DFT results

We ran r2SCAN+D3(BJ) on Bi4Sb2SeTe8 (Cm) and found that its calculated smallest direct gap is 0.618 eV.
We ran r2SCAN+rVV10 on a 2D sheet of cobalt(III) chloride (P-31m) (3-layer slab) and found that its calculated band gap is 1.65 eV.
We ran PBEsol on Cu2Sn2As2PSb (P1) and found that its density of states within about 0.4 eV of the Fermi level is 0.418 states/eV per atom and its energy of mixing from Cu2Sn2P3Sb and Cu2Sn2As3Sb in the C2 structure is -0.916 meV/atom.
When the (010) surface of SrYAuSe3 (P21/m) (8.2 Å film) is calculated with HSE06, the surface energy is 0.47 J/m2.
When Ti6Bi2P (P-62m) is calculated with r2SCAN, the lattice constant a is 7.230 Å, the lattice constant c is 3.617 Å, the density is 7.465 g/cm³, the mean distance to the nearest neighbour is 2.599 Å and the shortest distance between two atoms is 2.468 Å.
When the point defect N_i^× in Mg3Ir2PtIn3 (P-62m) (supercell of 27 atoms) is calculated with OFR2, the density of states within about 0.4 eV of the Fermi level is 0.420 states/eV per atom.
When the point defect In_i^× in Sr9In3O2 (P-3m1) (supercell of 28 atoms) is calculated with HSE06, the density of states within about 0.4 eV of the Fermi level is 0.690 states/eV per atom.
When MnPt9Sn2 (P4/mmm) is calculated with PBEsol+DMFT, the largest lasting moment of a d shell in the paramagnet is 4.084 μB and the largest instantaneous moment of a d shell is 4.166 μB.
When a magnesium germanide(10-10) slab (P-62m) (6.2 Å thick) is calculated with HSE06 (remark: doubtful), the density of states within about 0.2 eV of the Fermi level is 0.483 states/eV per atom.
When the (110) surface of ScV2 (I4/mmm) (4.5 Å film) is calculated with PBEsol, the surface energy is 1.84 J/m2.
We ran HSE12 on Be3Cd12As2Se13 (P1) (close dopant pair) and found that its calculated widest gap near the Fermi level is 1.910 eV and its calculated gap between filled and empty levels is 1.910 eV.
When a neutral O vacancy in Ca2TiO4 (Fddd) (28-atom cell) is calculated with HSE06, the calculated widest gap near the Fermi level is 3.314 eV and the calculated gap between filled and empty levels is 2.146 eV.
We ran HSE06 on the (100) surface of TlFeS2 (C2/m) (15.1 Å film) (remark: not the ground state; doubtful) and found that its density of states within about 0.2 eV of the Fermi level is 0.273 states/eV per atom.
When the point defect V_N^× in CaLa2SbN (P4/mmm) (supercell of 40 atoms) is calculated with HSE06, the density of states within about 0.4 eV of the Fermi level is 0.544 states/eV per atom.
When Rb3Ag3As2 (R-3m) is calculated with PET-MAD-S 1.6+D3(BJ) (machine-learned potential), the bulk modulus is 26 GPa.
When a Hf2TiCrN4(100) slab (I-4m2) (8.8 Å thick) is calculated with PBEsol, the density of states within about 0.2 eV of the Fermi level is 0.363 states/eV per atom, the spin polarisation near the Fermi level is 7.08 % and the largest spin moment on one atom is 2.690 μB.
When Br substituting for O (3-fold site) in LuSeO3F (P21/m) (1 in 12) is calculated with r2SCAN+D3(BJ)-ATM, the net spin moment of the cell is 1 μB.
When a Fe2Al(110) slab (I4/mmm) (10.1 Å thick) is calculated with PBEsol, the surface energy is 2.21 J/m2.
We ran HSE06 on Rh4Ni (I4/mmm) and found that its calculated band gap is 0.00 eV.
We ran r2SCAN on the (110) surface of V2In (I4/mmm) (4.5 Å film) and found that its density of states within about 0.2 eV of the Fermi level is 1.077 states/eV per atom.
We ran HSE06 on Sr2AgAuO4 (C2/m) and found that its calculated widest gap near the Fermi level is 2.661 eV and its calculated gap between filled and empty levels is 2.661 eV.
We ran r2SCAN on Mo substituting for Ge in MnCo2Ge (Fm-3m) (1 in 8) and found that its density of states within about 0.4 eV of the Fermi level is 0.331 states/eV per atom, its spin polarisation near the Fermi level is 65.74 %, its net spin moment of the cell is 42 μB and its largest spin moment on one atom is 3.392 μB.
When the point defect Cu_Cd (site 2 of 2) in cadmium pyroborate (P-1) (1 in every 8 substituted) is calculated with CAM-B3LYP, the calculated widest gap near the Fermi level is 7.209 eV, the calculated gap between filled and empty levels is 7.209 eV, the net spin moment of the cell is 1 μB and the largest spin moment on one atom is 0.789 μB.
We ran TM on YbCoNiSi2 (F222) (remark: doubtful: it includes the strain energy of another functional's geometry) and found that its energy of mixing from YbNi2Si2 and YbCo2Si2 in the I4/mmm structure is 15.13 meV/atom.
When Ge substituting for Ga in Ag2Ga2Se3Te (C2) (1 in 8) is calculated with r2SCAN, the substitution energy is 1.77 eV.
When the point defect B_Si (site 4 of 4) in PtSi4P4 (P1) (1 in every 16 substituted) is calculated with r2SCAN, the substitution energy is 0.56 eV.
We ran r2SCAN+D3(BJ) on the point defect S_Se in AgSe2NbO7 (Cmcm) (1 in every 8 substituted) and found that its lattice constant a is 10.77 Å, its lattice constant b is 7.767 Å, its lattice constant c is 7.276 Å, its mean distance from the doped site to its 3 nearest neighbours is 1.553 Å and its change in volume per atom is -0.089 %.
When Mg6GaAl (P4/mmm) is calculated with r2SCAN+D3(BJ) (remark: doubtful), the density of states within about 0.4 eV of the Fermi level is 0.344 states/eV per atom.
We ran PBEsol on TaRuCu2 (I4/mmm) and found that its volume is 13.4 Å³/atom.
We ran PBEsol on the point defect V_Se^× in Y4Se3S (Pm-3m) (supercell of 32 atoms) and found that its density of states within about 0.4 eV of the Fermi level is 0.507 states/eV per atom.
We ran TM on SnGe3Si10 (Cm) and found that its calculated widest gap near the Fermi level is 0.231 eV and its calculated gap between filled and empty levels is 0.231 eV.
When a slab model of the (100) surface of SrPdZnSn2 (≈9-Å-thick layer with the outermost Pd substituted by Ni, indices in the ordered crystal's lattice basis) is calculated with PBEsol, the calculated band gap is 0.00 eV.